{"compound": "Mn2FeNi", "space_group": "P4/mmm", "method": "DFT (PBE)", "magnetic moment [μB per atom]": 1.9}
{"compound": "MnP", "space_group": "P63/mmc", "experiment": "MnP (Pnma): saturation moment per atom = 0.645 μB (0 K)", "method": "DFT (PBEsol)", "magnetic moment [μB per atom]": 0.9}
{"compound": "ZrVSe4", "space_group": "Pc", "method": "DFT-LDA", "magnetic moment [μB per atom]": 0.2}
{"compound": "Co6TiSiGe5", "space_group": "P6mm", "method": "DFT (PBEsol)", "magnetic moment [μB per atom]": 0.0}